Calculated properties

Q: What does GGA-PBEsol give for a Fe-on-Ge substitution (site 2 of 2) in ordered Sn₀.₂₅Ge₀.₇₅O₂ in No. 12 (1/9 substitution)?
A: The computed maximum gap around the Fermi energy is 0.471 eV and the computed energy gap between occupied and unoccupied states is 0.471 eV.